Computed values

trigonal magnesium germanium nitride (P3m1, trigonal) by PET-MAD-S 1.6 (machine-learned potential) → isotropic shear modulus μ (Hill approximation) 83.71 GPa, Hill Young's modulus EH 208.6 GPa, elastic constant C11 261.9 GPa, elastic constant C12 90.49 GPa, elastic constant C13 53.76 GPa, elastic constant C33 311.1 GPa
monoclinic In2AlGaO6 (Pm, monoclinic) by r2SCAN → isotropic shear modulus μ (Hill approximation) 87.82 GPa, Hill Young's modulus EH 230.1 GPa, ω_max(Γ) of the simulation cell 667.4 cm^-1, E_mix (ref. InAlO3 and InGaO3, both R3m) 0.102 meV atom⁻¹, ν (Hill average) 0.310, isotropic aggregate VP 7.133 km s⁻¹
triclinic In2Ga2ScAlN6 (P1, triclinic) by PET-OMat-S+D3(BJ) (machine-learned potential) → isotropic shear modulus μ (Hill approximation) 72.14 GPa, Hill Young's modulus EH 187.2 GPa, ω_max(Γ) of the simulation cell 671.3 cm^-1, E_mix (ref. InGaAlN3 and InGaScN3, both P21) 13.56 meV atom⁻¹, ν (Hill average) 0.298, isotropic aggregate VP 6.701 km s⁻¹
HfZrTiN3 (P3m1) by SevenNet-0 (machine-learned potential) → isotropic shear modulus μ (Hill approximation) 106.7 GPa, Hill Young's modulus EH 282.8 GPa, elastic constant C11 410.9 GPa, elastic constant C12 195.3 GPa, elastic constant C13 217.9 GPa, elastic constant C33 347.7 GPa
monoclinic ordered MgI1.25Br0.75 (Cm, monoclinic) by PBE+D3(BJ) → isotropic shear modulus μ (Hill approximation) 10.24 GPa, Hill Young's modulus EH 25.77 GPa, ω_max(Γ) of the simulation cell 280.3 cm^-1, E_mix (ref. MgBr2 and MgI2, both P-3m1) 12.89 meV atom⁻¹, ν (Hill average) 0.259
cubic ordered Sn0.125Si0.875 (P-43m, cubic) by GFN1-xTB (tight binding) → isotropic shear modulus μ (Hill approximation) 39.57 GPa, Hill Young's modulus EH 102.8 GPa, enthalpy of mixing ΔH_mix with respect to pure Fd-3m silicon and Fd-3m tin 32.45 meV atom⁻¹
orthorhombic CdAlCrS4 (Imma, orthorhombic) by r2SCAN+rVV10 → isotropic shear modulus μ (Hill approximation) 35.58 GPa, Hill Young's modulus EH 94.49 GPa, maximum atom-resolved spin moment 2.771 μB, E_mix (ref. CdCr2S4 and CdAl2S4, both Fd-3m) -2.560 meV atom⁻¹, ν (Hill average) 0.328, isotropic aggregate VP 5.941 km s⁻¹
monoclinic W2MoS3Se3 (Cm, monoclinic) by MACE-MPA-0+D3(BJ) (machine-learned potential) → isotropic shear modulus μ (Hill approximation) 43.96 GPa, Hill Young's modulus EH 108.0 GPa, ν (Hill average) 0.228